First-principles data

crystal & case & theory & remark & infrared intensity (per cell, field normal to the surface) [km/mol] \\
\hline
α-cristobalite SiO2(101) with 4.9 single silanols per nm² & band of the wag of NH2 bonded to N and Ru (mixed with the N-N stretch of NH2 bonded to N and Ru; skeletal bend at Ru bonded to two N and two O; one mode per cell) at the reacting site after the step O-Ru(EtCp)* + N2H4 → O-Ru(NHNH2)* + EtCpH (earlier: Ru(EtCp)(dmpd) binds at O-H and loses dmpd as Hdmpd; dmpd = 2,4-dimethylpentadienyl), 1.6 nm² cell & rev-vdW-DF2 & not checked against measurements; the product may have lower forms & 14 \\